Computed values

We ran hybrid DFT (HSE06) on a substitutional Ge impurity at the O site in beta-cristobalite SiO₂ (#122) (site fraction 1/16) and found that its mean distance from the doped site to its 2 nearest neighbours is 2.413 Å and its change in volume per atom is 3.446 %.

We ran r2SCAN+rVV10 on a substitutional Cr impurity at the Ge site (6-fold site) in monoclinic CaGe₂O₅ (site fraction 1/8) and found that its substitution energy is -0.8 eV.

We ran DFT (PBEsol) on a substitutional Cl impurity at the S site in NaCNS (#62) (site fraction 1/8) and found that its net spin moment of the cell is 1 μB and its largest spin moment on one atom is 0.307 μB.

We ran DFT (PBEsol) on Zn₄Rh₅Si(110) (#123) (d_slab = 6.2 Å) and found that its density of states within about 0.2 eV of the Fermi level is 0.843 states/eV per atom.